Computed values

PBEsol predicts that diffusion of the pair of substitutional S and a vacancy on Ru sites along the Σ9 (221)[1-10] symmetric tilt grain boundary in CsCl-type RuAl (remark: not checked against measurements; a path might leave an antisite behind; the defect's lowest form includes an antisite, and might come apart) has a lowest-direction migration energy relative to bulk of -0.27 eV and a migration barrier in the easiest direction minus the bulk's, plus the segregation energy of -2.04 eV.